{"compound": "amorphous In-Ga-Zn oxide (In:Ga:Zn = 1:3:6)", "system": "Zn atom (bonded to 3 O and 1 H; to 4 O without the defect; 1.68 Å from the defect) at an O vacancy holding two H (charge +2; as one H on metal and a hydroxyl; the missing O was bonded to 4 Zn; nearest metals Zn at 1.8 Å, Zn at 2.1 Å, Zn at 2.7 Å, Zn at 2.9 Å and Ga at 3.5 Å)", "method": "r2SCAN", "remark": "not checked against measurements; a learned potential made the glass; without the cell's charged background, about 0.2 eV higher per unit of positive charge; with the core hole its sign may differ", "initial-state contribution to the Zn 1s binding energy shift from the average over Zn atoms in the defect-free film [eV]": 0.36, "initial-state Zn 1s core-level shift (CLS) from the same atom's binding energy in the pristine structure [eV]": 0.64}
{"compound": "In-Ga-Zn oxide (amorphous, 1:1:4 metal atomic ratio)", "system": "Zn atom (bonded to 3 O and 1 H; to 4 O without the defect; 1.83 Å from the defect) at an O vacancy holding one H (charge +1; as H on metal; the missing O was bonded to 1 In, 1 Ga and 2 Zn; nearest metals Ga at 1.8 Å, Zn at 2.0 Å, In at 2.5 Å, Zn at 2.6 Å and Ga at 3.2 Å)", "method": "r2SCAN", "remark": "not checked against measurements; a learned potential made the glass; without the cell's charged background, about 0.2 eV higher per unit of positive charge; with the core hole its sign may differ", "initial-state contribution to the Zn 1s binding energy shift from the average over Zn atoms in the defect-free film [eV]": 0.76, "initial-state Zn 1s core-level shift (CLS) from the same atom's binding energy in the pristine structure [eV]": 0.73}
{"compound": "amorphous In-Ga-Zn oxide (In:Ga:Zn = 2:1:3)", "system": "Zn atom (bonded to 4 O; 2.87 Å from the defect) at an O vacancy holding two H (charge 0; as two H on metals; the missing O was bonded to 3 In and 1 Zn; nearest metals In at 2.0 Å, In at 2.1 Å, Zn at 2.5 Å, In at 2.6 Å and Zn at 3.2 Å)", "method": "r2SCAN", "remark": "not checked against measurements; a learned potential made the glass; with the core hole its sign may differ", "initial-state contribution to the Zn 1s binding energy shift from the average over Zn atoms in the defect-free film [eV]": 0.22, "initial-state Zn 1s core-level shift (CLS) from the same atom's binding energy in the pristine structure [eV]": -0.01}
{"compound": "amorphous indium-zinc oxide (1:3 In:Zn)", "system": "Zn atom (bonded to 4 O; 3.50 Å from the defect) at an O vacancy (charge +2; the missing O was bonded to 1 In and 2 Zn; nearest metals Zn at 2.2 Å, In at 2.2 Å, Zn at 2.2 Å, Zn at 2.5 Å and Zn at 2.8 Å)", "method": "r2SCAN", "remark": "not checked against measurements; a learned potential made the glass; without the cell's charged background, about 0.2 eV higher per unit of positive charge; with the core hole its sign may differ", "initial-state contribution to the Zn 1s binding energy shift from the average over Zn atoms in the defect-free film [eV]": 0.05, "initial-state Zn 1s core-level shift (CLS) from the same atom's binding energy in the pristine structure [eV]": 0.26}
{"compound": "amorphous indium-zinc oxide (1:5 In:Zn)", "system": "Zn atom (bonded to 3 O and 1 H; to 3 O without the defect; 1.64 Å from the defect) at interstitial H (charge -1; as H on metal; nearest metals Zn at 1.6 Å, Zn at 1.6 Å, Zn at 2.6 Å, Zn at 2.7 Å and Zn at 2.9 Å)", "method": "r2SCAN", "remark": "not checked against measurements; a learned potential made the glass; the structure isn't a minimum in HSE06; usually not the lowest form at this charge; includes a lasting rearrangement of the glass; without the cell's charged background, about 0.2 eV higher per unit of positive charge; with the core hole its sign may differ", "initial-state contribution to the Zn 1s binding energy shift from the average over Zn atoms in the defect-free film [eV]": 0.48, "initial-state Zn 1s core-level shift (CLS) from the same atom's binding energy in the pristine structure [eV]": -0.37}
{"compound": "amorphous In-Ga-Zn oxide (In:Ga:Zn = 1:2:1)", "system": "Zn atom (bonded to 4 O; 3.10 Å from the defect) at an O vacancy holding one H (charge +1; as H on metal; the missing O was bonded to 1 In and 2 Ga; nearest metals Ga at 1.7 Å, In at 2.7 Å, Ga at 2.9 Å, Ga at 3.0 Å and Zn at 3.1 Å)", "method": "r2SCAN", "remark": "not checked against measurements; a learned potential made the glass; without the cell's charged background, about 0.2 eV higher per unit of positive charge; with the core hole its sign may differ", "initial-state contribution to the Zn 1s binding energy shift from the average over Zn atoms in the defect-free film [eV]": 0.18, "initial-state Zn 1s core-level shift (CLS) from the same atom's binding energy in the pristine structure [eV]": -0.15}
{"compound": "a-InGaZnO4 (low density, 5.24 g/cc)", "system": "Zn atom (bonded to 4 O; 3.02 Å from the defect) at an O vacancy holding two H (charge 0; as two H on metals; the missing O was bonded to 1 In, 1 Ga and 1 Zn; nearest metals Ga at 1.7 Å, Zn at 2.0 Å, In at 2.6 Å, Zn at 3.0 Å and In at 3.6 Å)", "method": "r2SCAN", "remark": "not checked against measurements; a learned potential made the glass; includes a lasting rearrangement of the glass; with the core hole its sign may differ", "initial-state contribution to the Zn 1s binding energy shift from the average over Zn atoms in the defect-free film [eV]": 0.52, "initial-state Zn 1s core-level shift (CLS) from the same atom's binding energy in the pristine structure [eV]": 0.12}
{"compound": "amorphous gallium-zinc oxide (1:5 Ga:Zn)", "system": "Zn atom (bonded to 4 O; 2.42 Å from the defect) at an O vacancy (charge +2; the missing O was bonded to 1 Ga and 3 Zn; nearest metals Zn at 2.2 Å, Zn at 2.4 Å, Zn at 2.8 Å, Ga at 2.9 Å and Ga at 3.1 Å)", "method": "r2SCAN", "remark": "not checked against measurements; a learned potential made the glass; includes a lasting rearrangement of the glass; without the cell's charged background, about 0.2 eV higher per unit of positive charge; with the core hole its sign may differ", "initial-state contribution to the Zn 1s binding energy shift from the average over Zn atoms in the defect-free film [eV]": 0.26, "initial-state Zn 1s core-level shift (CLS) from the same atom's binding energy in the pristine structure [eV]": 0.20}
{"compound": "amorphous indium-zinc oxide (2:1 In:Zn)", "system": "Zn atom (bonded to 4 O; to 5 O without the defect; 2.84 Å from the defect) at interstitial H (charge -1; as H on metal; nearest metals Zn at 1.7 Å, In at 1.9 Å, Zn at 2.8 Å, Zn at 3.0 Å and Zn at 3.4 Å)", "method": "r2SCAN", "remark": "not checked against measurements; a learned potential made the glass; usually not the lowest form at this charge; includes a lasting rearrangement of the glass; without the cell's charged background, about 0.2 eV higher per unit of positive charge; with the core hole its sign may differ", "initial-state contribution to the Zn 1s binding energy shift from the average over Zn atoms in the defect-free film [eV]": -0.06, "initial-state Zn 1s core-level shift (CLS) from the same atom's binding energy in the pristine structure [eV]": 0.43}
{"compound": "amorphous gallium-zinc oxide (2:1 Ga:Zn)", "system": "Zn atom (bonded to 4 O; to 5 O without the defect; 2.36 Å from the defect) at an O vacancy holding one H (charge +1; as H on metal; the missing O was bonded to 2 Ga and 2 Zn; nearest metals Ga at 2.2 Å, Zn at 2.4 Å, Ga at 2.4 Å, Zn at 2.6 Å and Ga at 3.5 Å)", "method": "r2SCAN", "remark": "not checked against measurements; a learned potential made the glass; without the cell's charged background, about 0.2 eV higher per unit of positive charge; with the core hole its sign may differ", "initial-state contribution to the Zn 1s binding energy shift from the average over Zn atoms in the defect-free film [eV]": 0.46, "initial-state Zn 1s core-level shift (CLS) from the same atom's binding energy in the pristine structure [eV]": 0.34}
{"compound": "amorphous gallium-zinc oxide (1:2 Ga:Zn)", "system": "Zn atom (bonded to 4 O; 3.88 Å from the defect) at interstitial H (charge -1; as H on metal; nearest metals Ga at 1.6 Å, Zn at 2.9 Å, Zn at 3.1 Å, Ga at 3.2 Å and Zn at 3.4 Å)", "method": "r2SCAN", "remark": "not checked against measurements; a learned potential made the glass; usually not the lowest form at this charge; without the cell's charged background, about 0.2 eV higher per unit of positive charge; with the core hole its sign may differ", "initial-state contribution to the Zn 1s binding energy shift from the average over Zn atoms in the defect-free film [eV]": -0.57, "initial-state Zn 1s core-level shift (CLS) from the same atom's binding energy in the pristine structure [eV]": -0.07}
{"compound": "amorphous In-Ga-Zn oxide (In:Ga:Zn = 1:1:2)", "system": "Zn atom (neighbours O at 1.98, 1.99 and 2.00 Å; H at 1.60 Å; nearest metal Zn at 2.77 Å; 1.6 Å from the defect) at an O vacancy holding two H (charge 0; as two H on metals; the missing O was bonded to 1 Ga and 2 Zn; nearest metals Ga at 1.9 Å, Zn at 1.9 Å, Zn at 2.1 Å, Zn at 3.1 Å and Ga at 3.3 Å)", "method": "r2SCAN", "remark": "not checked against measurements; a learned potential made the glass; with the core hole its sign may differ", "initial-state contribution to the Zn 1s binding energy shift from the average over Zn atoms in the defect-free film [eV]": 0.44, "initial-state Zn 1s core-level shift (CLS) from the same atom's binding energy in the pristine structure [eV]": 0.40}